First-principles data

[PBE+U] orthorhombic O5VW [Pmn21, No. 31], no spin: density of states N(E) averaged over approximately EF ± 0.4 eV = 0.328 states/eV per atom
[LAK] hexagonal Mn2Mo [P63/mmc, No. 194]: density of states N(E) averaged over approximately EF ± 0.4 eV = 1.167 states/eV per atom
[PBE+D3(BJ)] VSeTe [P3m1], on the lattice of NbSeTe: density of states N(E) averaged over approximately EF ± 0.4 eV = 0.567 states/eV per atom, spin polarisation near the Fermi level = -16.21 %, maximum local spin moment = 0.896 μB
[PBE+U] tetragonal IrO6Sr2Ti [P4/mbm, No. 127] (remark: doubtful: the average over energy may be far from the value at the Fermi level itself, and can even change the other way): density of states N(E) averaged over approximately EF ± 0.4 eV = 0.328 states/eV per atom
[PBE] orthorhombic O8Ti3V [C222, No. 21], -1% uniaxial strain along [100] (remark: doubtful): density of states N(E) averaged over approximately EF ± 0.4 eV = 0.275 states/eV per atom, spin polarisation near the Fermi level = 91.40 %
[TPSS] monoclinic Mo5N8W3 [Cm, No. 8]: density of states N(E) averaged over approximately EF ± 0.4 eV = 0.363 states/eV per atom
[PBEsol] tetragonal S4ScSi4V2Y [I4mm, No. 107], +2.4% biaxial strain in the (001) plane: density of states N(E) averaged over approximately EF ± 0.4 eV = 0.473 states/eV per atom, E(ε) − E(0) = 14.12 meV/atom, mean in-plane normal stress in the tension-positive convention = 5.958 GPa
[r2SCAN] hexagonal Pb3Pd8Si [P-6m2, No. 187]: density of states N(E) averaged over approximately EF ± 0.4 eV = 0.450 states/eV per atom
[r2SCAN+rVV10] hexagonal N6Nb5 [P63/mcm, No. 193] (remark: doubtful): density of states N(E) averaged over approximately EF ± 0.4 eV = 0.279 states/eV per atom
[SCAN] monoclinic N6TaW5 [Pm, No. 6], +1.6% biaxial strain in the (001) plane: density of states N(E) averaged over approximately EF ± 0.4 eV = 0.447 states/eV per atom
[optB88-vdW] orthorhombic MoNbSe4 [Pmma, No. 51], at 2 GPa (remark: doubtful): density of states N(E) averaged over approximately EF ± 0.4 eV = 0.522 states/eV per atom
[PBEsol] hexagonal LaLi3Mn2 [P6/mmm, No. 191], -1.2% uniaxial strain along [1-100]: density of states N(E) averaged over approximately EF ± 0.4 eV = 0.790 states/eV per atom, maximum local spin moment = 3.336 μB, E(ε) − E(0) = 0.440 meV/atom, uniaxial tensile stress (negative in compression) = -0.611 GPa
[LDA] FeTeS [P21/c], +2% uniaxial strain along [010], other dimensions held (remark: doubtful): density of states N(E) averaged over approximately EF ± 0.4 eV = 0.638 states/eV per atom
[LDA (VWN)] orthorhombic N6Nb5Ti [Cmmm, No. 65]: density of states N(E) averaged over approximately EF ± 0.4 eV = 0.475 states/eV per atom
[r2SCAN] orthorhombic CrMo7N8 [Pmm2, No. 25]: density of states N(E) averaged over approximately EF ± 0.4 eV = 0.439 states/eV per atom
[LDA (VWN)] monoclinic GeMoSi7W3 [Pm, No. 6], -3% biaxial strain in the (010) plane: density of states N(E) averaged over approximately EF ± 0.4 eV = 0.120 states/eV per atom